Calculations on the reaction N-Ti(NH2)2(NMe2)* + NH3 → N-Ti(NH2)3* + HNMe2 (co-reactant's ligand exchange; following N-H* + Ti(NMe2)4 → N-Ti(NMe2)3* + HNMe2 and then N-Ti(NMe2)3* + NH3 → N-Ti(NH2)(NMe2)2* + HNMe2 and then N-Ti(NH2)(NMe2)2* + NH3 → N-Ti(NH2)2(NMe2)* + HNMe2; the grafted Ti is bonded to one NH of the surface) on (0001) face of β-Si3N4 bearing 6.0 NH2 and 6.0 NH per 100 Å² (A_cell = 1.50 nm²) with r2SCAN+rVV10 yield a TS bond length of the new H-N bond of 1.25 angstrom, a TS bond length of the new Ti-N bond of 2.22 angstrom, a saddle-point distance R(N···H) of the bond broken in the reaction of 1.36 angstrom, a saddle-point distance R(Ti···N) of the bond broken in the reaction of 2.11 angstrom and a transition-state ν_imag (lower bound) of 1170 cm⁻¹.